Simulation summary

Crystal  Space group  System  Functional  Remark  ΔE_sub [eV]
Au2Cu4Sn3Bi3  P3m1, no. 156  zinc-for-gold substitution (Zn_Au) (next to 6 Bi and 2 Cu), 1/6 substitution  DFT (PBEsol)  doubtful  0.30
Mn3GeC  R-3m, no. 166  antimony-for-germanium substitution (Sb_Ge), 1/7 substitution  PET-OMat-S (machine-learned potential)  -  0.57
In3AlAs2Sb2  Pmm2, no. 25  selenium-for-arsenic substitution (Se_As) (next to 4 In), 1/8 substitution  DFT (PBEsol)  doubtful  -0.11
α-Zn3P2  P42/nmc  Se substituting for Zn (site 3 of 3), 1 in 24  r2SCAN meta-GGA  -  1.54
eulytite (bismuth orthosilicate)  -  mercury-for-bismuth substitution (Hg_Bi), 1/8 substitution  DFT-LDA  doubtful: it includes the strain energy of another functional's geometry  4.52
TiO2-II  Pbcn  Ag substituting for Ti, 1 in 8  r2SCAN meta-GGA  -  11.59
ZnGa2SSe3  P1  Au substituting for Zn, 1 in 5  DFT (PBEsol)  -  2.19
ScMn3Ni8  P3m1  Co substituting for Ni (site 1 of 4), 1 in 24  DFT (PBEsol)  -  0.08
TiCu3Zn4  P4/mmm, no. 123  manganese-for-copper substitution (Mn_Cu) (site 2 of 3), 1/12 substitution  HSE06 hybrid DFT  doubtful: it includes the strain energy of another functional's geometry  1.40
D019 MoIr3  -  rhodium-for-molybdenum substitution (Rh_Mo), 1/6 substitution  MS-PBEl  -  1.83
W3GeSi5  Fmm2, no. 42  bismuth-for-silicon substitution (Bi_Si) (next to 1 Ge, 4 Si and 5 W), 1/15 substitution  DFT (PBEsol)  -  4.21
Cu3In  C2/m  Al substituting for In, 1 in 8  DFT-LDA  doubtful: it includes the strain energy of another functional's geometry  -0.95